Calculated properties

reaction Al(acac)(CH3)* → Al(acac)* + CH3* on Mo(321), acac: acetylacetonate
functional: rev-vdW-DF2
r(Al···C) of the scissile bond in the transition structure: 2.55 Å
modulus of the imaginary harmonic frequency of the transition structure on a rigid slab: 33 cm-1
Bader charge on the adsorbate in the transition state (net): -0.58 e
zero-point energy correction to the forward activation energy: -0.03 eV

dissociation of adsorbed Al(CH2CHCH2) into Al* and CH2CHCH2* on Al/Ni-terminated NiAl(110)
functional: rev-vdW-DF2
remark: the saddle has no imaginary mode on a rigid slab
r(Al···C) of the scissile bond in the transition structure: 3.17 Å
Bader charge on the adsorbate in the transition state (net): -0.09 e
zero-point energy correction to the forward activation energy: -0.05 eV